- Tl2PbVO4 (P21/m, monoclinic): r2SCAN+U formation energy per atom -1.57 eV per atom
- Ra4Ba2Hf5TiO18 (C2/m, monoclinic): r2SCANh formation energy per atom -3.56 eV per atom
- ZrWRe2N6 (C2221, orthorhombic), spin polarisation off: r2SCAN formation energy per atom -0.76 eV per atom
- Li2Rh3As (R-3m, rhombohedral): r2SCAN formation energy per atom -0.31 eV per atom
- LiAgCl2 (R-3m, rhombohedral): r2SCAN+rVV10 formation energy per atom -1.38 eV per atom
- PaTe5 (Cmcm, orthorhombic): vdW-DF-cx formation energy per atom -0.41 eV per atom
- Y3Au3BiSb3 (R3c, rhombohedral): r2SCAN+rVV10 formation energy per atom -0.90 eV per atom
- Al2SnTe (I-42d, tetragonal): HSE06 formation energy per atom -0.18 eV per atom
- Cu2S (Cmcm, orthorhombic): HSE06 formation energy per atom -0.30 eV per atom; vs measured: Cu2S (α): formation enthalpy = -79.5 kJ/mol, or -0.275 eV/atom (298.15 K)
- Sn2Ge (P42/ncm): r2SCAN formation energy per atom 0.04 eV per atom
- MgTiN2 (R-3m): r2SCAN formation energy per atom -1.58 eV per atom
- MgZn2N2 (C2/m, monoclinic): HSE06 formation energy per atom -0.22 eV per atom